Computed values

Ge<sub>3</sub>Si(010) surface in Pmc2<sub>1</sub>, no. 26, slab thickness 20.6 Å, H-passivated / TPSS / ionization potential (IP): 4.19 eV
TlI<sub>3</sub>(001) surface in Pnma, no. 62, slab thickness = 14.4 Å / HSE12 / ionization potential (IP): 6.95 eV
Na<sub>3</sub>TaS<sub>4</sub>(100) surface in I-42m, no. 121, slab thickness = 15.4 Å / DFT-PBEsol / ionization potential (IP): 5.46 eV
ZrSn<sub>3</sub>Se<sub>8</sub> in P2/m, no. 10, free-standing 2D crystal, 1 monolayer / r2SCAN+D3(BJ) / ionization potential (IP): 6.38 eV
LuSeO3F in P21/m, (010) surface, 3.4 Å film / DFT-HSE06 / ionization potential (IP): 7.25 eV
Pd3V2S8, sheet / DFT-PBEsol / ionization potential (IP): 6.93 eV
Na2LiRhH6 in Fm-3m, (110) surface, 10.2 Å film / DFT-HSE06 / ionization potential (IP): 6.27 eV
ordered Sb2S0.5Se0.5Te2 in Cm, #8, sheet, 2-layer stack / rev-vdW-DF2 (remark: doubtful) / ionization potential (IP): 4.64 eV
SiTe in Cmc2<sub>1</sub>, no. 36, free-standing 2D crystal, thickness of 2 layers / HSE06+D3 / ionization potential (IP): 4.88 eV
CaAlSiH(11-20) surface in P3m1, no. 156, slab thickness = 6.2 Å / TASK / ionization potential (IP): 4.26 eV
KHfO<sub>3</sub>(001) surface in C2/c, no. 15, slab thickness = 8.3 Å / DFT-PBEsol / ionization potential (IP): 5.25 eV
Cd4ZnSe5 in R3m, (11-20) surface, 4.2 Å film / DFT-HSE06 / ionization potential (IP): 6.33 eV
Sn<sub>3</sub>Sb<sub>2</sub>Se<sub>6</sub>(10-11) surface in P-31m, no. 162, slab thickness = 9.3 Å / DFT (LDA) / ionization potential (IP): 4.11 eV
In<sub>3</sub>SbS<sub>6</sub>(010) surface in P2<sub>1</sub>/m, no. 11, slab thickness = 5.8 Å / rMS-RPBEl / ionization potential (IP): 5.61 eV
HgZn<sub>2</sub>Te<sub>3</sub>(11-20) surface in P3m1, no. 156, slab thickness = 6.6 Å / DFT-r2SCAN / ionization potential (IP): 5.36 eV
NiTaO<sub>4</sub>(110) surface in I4<sub>1</sub>md, no. 109, slab thickness = 7.0 Å / SOGGA / ionization potential (IP): 7.06 eV
alpha-YSF(100) surface, slab thickness = 3.7 Å / r2SCAN+D3(BJ)+SOC / ionization potential (IP): 6.73 eV
La<sub>2</sub>AuP<sub>2</sub>O(110) surface in C2/m, no. 12, slab thickness = 8.0 Å / HSEsol+SOC / ionization potential (IP): 3.24 eV
CrSCl in Pmmn, sheet, 1 layer / rVV10 / ionization potential (IP): 6.37 eV
HfSSe in P21/m, sheet, 2 layers / rev-vdW-DF2 / ionization potential (IP): 5.89 eV
Sr2CaO3 in P-3m1, (10-10) surface, 6.1 Å film / DFT-PBEsol / ionization potential (IP): 3.33 eV
Ga<sub>2</sub>TeSe in C2/m, no. 12, free-standing 2D crystal, thickness of 2 layers / DFT (LDA) / ionization potential (IP): 5.39 eV
Na<sub>2</sub>Li<sub>2</sub>CaBi<sub>2</sub>(11-20) surface in R-3m, no. 166, slab thickness = 7.4 Å / DFT-r2SCAN / ionization potential (IP): 3.91 eV
KICl<sub>2</sub>(11-20) surface in P6<sub>3</sub>/mmc, no. 194, slab thickness = 12.5 Å / DFT-r2SCAN / ionization potential (IP): 6.03 eV